Calculations on the (110) surface of MgMnAu2 (space group Fm-3m) (4.5 Å film) with r²SCAN yield an avg. NN distance r_NN of 2.736 Å, a vertical distance between the film's topmost and bottommost nuclei of 2.520 Å and a shortest nearest-neighbor distance of 2.714 Å.
Calculations on a SrAuGa2Sn(100) slab (space group Imm2, #44) (4.4 Å film) with r²SCAN yield an avg. NN distance r_NN of 2.725 Å, a vertical distance between the film's topmost and bottommost nuclei of 2.690 Å and a shortest nearest-neighbor distance of 2.552 Å.
With r²SCAN, we obtain for a Fe4Pd3Ni(010) slab (space group C2/m, #12) (6.8 Å film) an avg. NN distance r_NN of 2.474 Å, a vertical distance between the film's topmost and bottommost nuclei of 5.500 Å and a shortest nearest-neighbor distance of 2.358 Å.
With r²SCAN, we obtain for a Pt2NiSi4(11-20) slab (space group R-3m, #166) (9.4 Å film) an avg. NN distance r_NN of 2.316 Å, a vertical distance between the film's topmost and bottommost nuclei of 7.879 Å and a shortest nearest-neighbor distance of 2.271 Å.
Calculations on a CsPbAs(010) slab (space group R3m, #160) (15.3 Å film) with HSE yield an avg. NN distance r_NN of 3.019 Å, a vertical distance between the film's topmost and bottommost nuclei of 14.58 Å and a shortest nearest-neighbor distance of 2.615 Å.
Calculations on an IrPt8(100) slab (space group I4/mmm, #139) (8.3 Å film) with r²SCAN yield an avg. NN distance r_NN of 2.675 Å, a vertical distance between the film's topmost and bottommost nuclei of 6.775 Å and a shortest nearest-neighbor distance of 2.651 Å.
With r²SCAN, we obtain for a Sc2Ti2Sn2O(100) slab (space group I4/mmm, #139) (8.2 Å film) an avg. NN distance r_NN of 2.354 Å, a vertical distance between the film's topmost and bottommost nuclei of 6.678 Å and a shortest nearest-neighbor distance of 1.993 Å.
Calculations on the (010) surface of BaAuBiSe3 (space group P21/m) (8.5 Å film) with GGA-PBEsol yield an avg. NN distance r_NN of 2.650 Å, a vertical distance between the film's topmost and bottommost nuclei of 8.006 Å and a shortest nearest-neighbor distance of 2.404 Å.
With HSE, we obtain for the (100) surface of Sr2Zn3As2O2 (space group I4/mmm) (8.1 Å film) an avg. NN distance r_NN of 2.326 Å, a vertical distance between the film's topmost and bottommost nuclei of 6.458 Å and a shortest nearest-neighbor distance of 1.992 Å.
With HSE, we obtain for the (010) facet of Sc2Se3 (scandium sesquiselenide) (space group P21/m, #11) (3.8 Å film) an avg. NN distance r_NN of 2.542 Å, a vertical distance between the film's topmost and bottommost nuclei of 3.012 Å and a shortest nearest-neighbor distance of 2.485 Å.
With GGA-PBEsol, we obtain for a CoPdNi2(11-20) slab (space group P-6m2, #187) (7.7 Å film) an avg. NN distance r_NN of 2.400 Å, a vertical distance between the film's topmost and bottommost nuclei of 6.865 Å and a shortest nearest-neighbor distance of 2.321 Å.
With r²SCAN, we obtain for a RuPd2NiGe2(001) slab (space group P42/nmc, #137) (6.4 Å film) an avg. NN distance r_NN of 2.535 Å, a vertical distance between the film's topmost and bottommost nuclei of 4.213 Å and a shortest nearest-neighbor distance of 2.476 Å.
Calculations on a TaCoCuAl(110) slab (space group F-43m, #216) (4.2 Å film) with r²SCAN yield an avg. NN distance r_NN of 2.401 Å, a vertical distance between the film's topmost and bottommost nuclei of 2.212 Å and a shortest nearest-neighbor distance of 2.335 Å.
With r²SCAN, we obtain for an Ag2PdSn(11-20) slab (space group P-6m2, #187) (6.0 Å film) an avg. NN distance r_NN of 2.750 Å, a vertical distance between the film's topmost and bottommost nuclei of 4.667 Å and a shortest nearest-neighbor distance of 2.664 Å.
With HSE, we obtain for the (010) surface of UCdO4 (space group Cmmm) (3.5 Å film) an avg. NN distance r_NN of 2.101 Å, a vertical distance between the film's topmost and bottommost nuclei of 2.412 Å and a shortest nearest-neighbor distance of 2.030 Å.
Calculations on the (100) surface of ScGeO (space group P4/nmm) (5.5 Å film) with r²SCAN yield an avg. NN distance r_NN of 2.190 Å, a vertical distance between the film's topmost and bottommost nuclei of 3.749 Å and a shortest nearest-neighbor distance of 2.001 Å.
With r²SCAN, we obtain for the (11-20) surface of RuPt (space group P-6m2) (5.5 Å film) an avg. NN distance r_NN of 2.556 Å, a vertical distance between the film's topmost and bottommost nuclei of 4.021 Å and a shortest nearest-neighbor distance of 2.495 Å.
Calculations on the (10-10) surface of ReB2-type WB2 (space group P63/mmc) (5.0 Å film) with r²SCAN yield an avg. NN distance r_NN of 1.811 Å, a vertical distance between the film's topmost and bottommost nuclei of 3.195 Å and a shortest nearest-neighbor distance of 1.606 Å.
Calculations on a Ti2V4W3(0001) slab (space group P-3m1, #164) (8.0 Å film) with r²SCAN yield an avg. NN distance r_NN of 2.470 Å, a vertical distance between the film's topmost and bottommost nuclei of 6.420 Å and a shortest nearest-neighbor distance of 2.347 Å.
With r²SCAN, we obtain for the (001) facet of scheelite-type potassium tetraoxotechnetate(VII) (6.3 Å film) an avg. NN distance r_NN of 1.887 Å, a vertical distance between the film's topmost and bottommost nuclei of 5.005 Å and a shortest nearest-neighbor distance of 1.703 Å.
Calculations on a Ti2V3Si4(100) slab (space group P21/c, #14) (12.1 Å film) with r²SCAN yield an avg. NN distance r_NN of 2.423 Å, a vertical distance between the film's topmost and bottommost nuclei of 11.13 Å and a shortest nearest-neighbor distance of 2.318 Å.
With r²SCAN, we obtain for an YOs2Si2(100) slab (space group I4/mmm, #139) (6.2 Å film) an avg. NN distance r_NN of 2.510 Å, a vertical distance between the film's topmost and bottommost nuclei of 4.265 Å and a shortest nearest-neighbor distance of 2.324 Å.
Calculations on a tetragonal yttrium dicarbide(001) slab (9.2 Å film) with r²SCAN yield an avg. NN distance r_NN of 1.654 Å, a vertical distance between the film's topmost and bottommost nuclei of 7.456 Å and a shortest nearest-neighbor distance of 1.287 Å.
Calculations on a NiPS(010) slab (space group P21/c, #14) (5.5 Å film) with r²SCAN yield an avg. NN distance r_NN of 2.144 Å, a vertical distance between the film's topmost and bottommost nuclei of 4.153 Å and a shortest nearest-neighbor distance of 2.098 Å.
With r²SCAN, we obtain for the (010) surface of VW2GeSi5 (space group Fmm2) (13.6 Å film) an avg. NN distance r_NN of 2.532 Å, a vertical distance between the film's topmost and bottommost nuclei of 11.49 Å and a shortest nearest-neighbor distance of 2.477 Å.
Calculations on a Sc3CoZn2(110) slab (space group P4/mmm, #123) (4.5 Å film) with GGA-PBEsol yield an avg. NN distance r_NN of 2.586 Å, a vertical distance between the film's topmost and bottommost nuclei of 2.317 Å and a shortest nearest-neighbor distance of 2.439 Å.
Calculations on a ZnSeF(100) slab (space group C2, #5) (10.2 Å film) with HSE yield an avg. NN distance r_NN of 2.057 Å, a vertical distance between the film's topmost and bottommost nuclei of 7.713 Å and a shortest nearest-neighbor distance of 1.868 Å.
With r²SCAN, we obtain for a Pt2PdB(100) slab (space group Cmcm, #63) (5.1 Å film) an avg. NN distance r_NN of 2.135 Å, a vertical distance between the film's topmost and bottommost nuclei of 4.108 Å and a shortest nearest-neighbor distance of 2.058 Å.
Calculations on the (010) surface of MgNi5P2 (space group Immm) (12.7 Å film) with r²SCAN yield an avg. NN distance r_NN of 2.228 Å, a vertical distance between the film's topmost and bottommost nuclei of 11.65 Å and a shortest nearest-neighbor distance of 2.103 Å.
With r²SCAN+D3(BJ), we obtain for an isolated sheet of CdI2-type hafnium(IV) telluride (2 layers) an avg. NN distance r_NN of 2.880 Å, a thickness t measured between outermost atomic centres of 10.26 Å and an average spacing between neighboring layers of 6.778 Å.
With r²SCAN, we obtain for the (010) surface of Ta2Rh3 (space group Fdd2) (13.1 Å film) an avg. NN distance r_NN of 2.546 Å, a vertical distance between the film's topmost and bottommost nuclei of 12.16 Å and a shortest nearest-neighbor distance of 2.421 Å.
Calculations on an isolated sheet of InSnCrF6 (space group P3, #143) (2 layers) with rev-vdW-DF2 yield an avg. NN distance r_NN of 2.000 Å, a thickness t measured between outermost atomic centres of 9.183 Å and an average spacing between neighboring layers of 5.535 Å.